DFT results

At the DFT-r2SCAN level, V2Pd3 [I4/mmm, No. 139] shows an imaginary part of the interband dielectric function at 3 eV of 19 and an imaginary part of the interband dielectric function at 5 eV of 8.0.

According to DFT-r2SCAN, MoNi5Cu2 [I4/mmm, No. 139] has an imaginary part of the interband dielectric function at 3 eV of 17 and an imaginary part of the interband dielectric function at 5 eV of 6.0.

At the DFT-r2SCAN level, Mg3PdZn [C2/m, No. 12] shows an imaginary part of the interband dielectric function at 3 eV of 7.1 and an imaginary part of the interband dielectric function at 5 eV of 2.9.

At the DFT-r2SCAN level, BaRh2Zn3 [P6/mmm, No. 191] shows an imaginary part of the interband dielectric function at 3 eV of 12 and an imaginary part of the interband dielectric function at 5 eV of 5.8.